Simulation summary

- NaRbS (P42/mmc, #131): PBEsol+D3 formation enthalpy -1.16 eV atom⁻¹
- Bi3SbSe2Te4 (R3m, #160), -0.75% strain applied along the [1-100] axis: r2SCAN+D3(BJ) calculated direct band gap 0.737 eV
- InAlCl6 (C2, #5), under biaxial strain of +0.5% in the (001) plane: HSE06+D3 calculated direct band gap 5.378 eV, strain energy per atom 0.197 meV per atom, mean biaxial stress (tension positive) 0.376 GPa
- CdGa2Se4 (P-42m, #111): r²SCAN lowest zone-center optical phonon frequency (negative if imaginary) 59.63 cm^-1
- Pb4Se3S (Pm-3m, #221): PET-OMAD-S (machine-learned potential) energy of mixing ΔE_mix (reference states: PbSe and PbS, both in space group Fm-3m) 8.087 meV per atom
- NbCr3 (Immm, #71), at the lattice parameters of VCr3: r²SCAN calculated band gap 0.00 eV
- CuAlBr4 (I-4, #82): r²SCAN formation enthalpy -1.11 eV atom⁻¹
- cubic KTaO3, starting from the Pm-3m structure: r²SCAN (remark: doubtful) lowest zone-center optical phonon frequency (negative if imaginary) 49.20 cm^-1